| crystal | space group | system | method | remark | isotropic ¹³C hyperfine coupling a [MHz] | axial ¹³C hyperfine coupling b (A∥ = a + 2b) [MHz] | net spin on the atom (in its Voronoi cell) [electrons] |
|---|---|---|---|---|---|---|---|
| 4H-SiC | P63mc | interstitial C next to interstitial N, 4H polytype, charge 0, spin 1/2, about C1 symmetry, nucleus: C with 2 C at 1.43 to 1.50 Å and 1 Si at 1.72 Å, part of the defect and with the most spin | DD-PBE0 on HSE06 geometries | this charge is never the stable one | 46.8 | 48.4 | 0.478 |